{"compound": "As3GaIn5N3", "space_group": "Cm, No. 8", "method": "PBEsol", "average distance from the N site to its 4 nearest neighbors [angstrom]": 2.218}
{"compound": "GaInNSb", "space_group": "Pm, No. 6", "method": "PBEsol", "average distance from the N site to its 4 nearest neighbors [angstrom]": 2.167}
{"compound": "AlAsGaN", "space_group": "Cm, No. 8", "method": "r²SCAN", "average distance from the N site to its 4 nearest neighbors [angstrom]": 2.071}
{"compound": "Al2AsGa2N3", "space_group": "Cm, No. 8", "method": "PBE", "average distance from the N site to its 4 nearest neighbors [angstrom]": 2.019}
{"compound": "AlAs3In4N2", "space_group": "C2, No. 5", "method": "PBEsol", "average distance from the N site to its 4 nearest neighbors [angstrom]": 2.142}
{"compound": "Ga2In2N3Sb", "space_group": "Pm, No. 6", "method": "PBEsol", "average distance from the N site to its 4 nearest neighbors [angstrom]": 2.100}
{"compound": "Mg2N2O7", "space_group": "C2/m, No. 12", "method": "PBEsol", "average distance from the N site to its 4 nearest neighbors [angstrom]": 1.444}
{"compound": "AlGa4N5", "space_group": "Cm, No. 8", "method": "PBE", "average distance from the N site to its 4 nearest neighbors [angstrom]": 1.957}